When TiTaNiAu (P4mm) is calculated with DFT (PBEsol), the direction-averaged resistivity scaling figure of merit (ρ_0λ) is 12.63 10⁻¹⁶ Ω m², the ρ_0λ within the basal plane is 10.69 10⁻¹⁶ Ω m², the ρ_0λ along c is 19.82 10⁻¹⁶ Ω m², the Hill-averaged Poisson ratio is 0.313, the isotropic aggregate V_P is 4.785 km s⁻¹ and the v_t (polycrystal) is 2.496 km s⁻¹.

We ran N12 on BaIrTe (P-6m2) (remark: doubtful) and found that its average v_F is 3.553 10⁵ m/s.

When W3MoO8 (Pmm2) is calculated with DFT-LDA, the cell volume per atom is 11.2 Å3/atom.

When Mg5S4Se (I4/mmm) is calculated with HISS, the computed energy band gap is 4.10 eV.

When CaCo2O6 (P-31m) (+0.75% uniaxial strain along [11-20]) is calculated with r2SCAN+rVV10 (remark: doubtful: the cells may differ in a second way, such as a distortion that only some of them made, so their differences needn't come from the stated change), the near-Fermi-level density of states (DOS, window half-width ≈ 0.2 eV) is 0.536 states/eV per atom.

We ran HSE06 hybrid DFT on Mg4NiTl (I422) and found that its frequency of the lowest Γ-point optical mode (negative values denote imaginary frequencies) is 61.40 cm-1.

We ran HSE06 hybrid DFT on GaAl3BAs5 (R3m) (+0.75% biaxial strain in the (0001) plane) and found that its out-of-plane strain normal to (0001) is -0.334 %.

When Cs3Cl2I (P-3m1) is calculated with SevenNet-0 (machine-learned potential), the formation energy per atom is -1.91 eV atom⁻¹.

When MgLaPt2P2 (P-3m1) (on the lattice of MgLaNi2P2) is calculated with DFT-LDA, the near-Fermi-level density of states (DOS, window half-width ≈ 0.2 eV) is 0.361 states/eV per atom.

We ran HSE06 hybrid DFT on GaAlPSb (P-4m2) (at 3 GPa) and found that its computed energy band gap is 1.06 eV.

When AuCd (P4/mmm) is calculated with TM, the computed energy band gap is 0.00 eV.

We ran HSE06 hybrid DFT on Ba3Mg2Cu2As4 (P-3m1) and found that its formation energy per atom is -1.00 eV atom⁻¹.

When BaSb2Al2O7 (R32) (+2.4% uniaxial strain along [11-20], other dimensions held) is calculated with DFT (PBEsol), the strain-induced change in total energy is 3.469 meV atom⁻¹ and the uniaxial tensile stress (negative in compression) is 2.710 GPa.

When RbKCaSnO4 (P2/m) (-3% biaxial strain in the (001) plane) is calculated with PET-OMat-S (machine-learned potential), the strain-induced change in total energy is 17.49 meV atom⁻¹ and the mean in-plane normal stress in the tension-positive convention is -6.160 GPa.

We ran SG4 on BiInSb2Te6 (Imm2) and found that its formation energy per atom is -0.09 eV atom⁻¹.

We ran MS0 on WV3N4 (P3m1) and found that its near-Fermi-level density of states (DOS, window half-width ≈ 0.2 eV) is 0.619 states/eV per atom.

We ran r2SCAN+D3(BJ) on As2Se3 (C2/m) (+3% uniaxial strain along [100]) and found that its distance from arsenic to the furthest atom in its first coordination sphere is 2.864 Å and its avg. transverse strain ε_T is -0.383 %.

When CaGe3S4 (Pm) (-2.4% biaxial strain in the (010) plane) is calculated with rVV10, the a is 3.983 Å, the b-axis length is 3.945 Å, the unit cell dimension c is 11.05 Å, the calculated density is 3.694 g cm⁻³, the average nearest-neighbor distance is 2.562 Å and the minimum distance from Ge to its nearest neighbors is 2.480 Å.

When Mg2GeO4 (Imma) is calculated with r2SCAN meta-GGA, the computed lowest direct bandgap is 3.808 eV. Experiment gives Mg2GeO4 (spinel, Fd-3m) an optical gap of 5.1 eV (film, spectroscopic ellipsometry).

When Ti2C (P-3m1) is calculated with mBEEF, the near-Fermi-level density of states (DOS, window half-width ≈ 0.4 eV) is 0.784 states/eV per atom.

When WAs2 (C2/m) is calculated with PET-OMat-S (machine-learned potential), the frequency of the lowest Γ-point optical mode (negative values denote imaginary frequencies) is 123.6 cm-1.

We ran r2SCAN meta-GGA on Au3Al (P6_3/mmc) and found that its formation energy per atom is -0.19 eV atom⁻¹.

We ran DFT (PBEsol) on ordered Si0.5Ge0.5O2 (Cm) and found that its highest Γ-point phonon frequency of the simulation cell is 1062 cm-1 and its mixing energy relative to SiO2 and GeO2 in the I-4 structure is 10.91 meV atom⁻¹.

We ran DFT (PBEsol) on Li2GaAlSe2S2 (C2) and found that its frequency of the lowest Γ-point optical mode (negative values denote imaginary frequencies) is 88.91 cm-1.